Calculated properties

formula	symmetry	functional	theoretical energy gap [eV]
Ba₂₄Cr₇O₄₈Se	Cm, No. 8	HSE06 hybrid DFT	1.9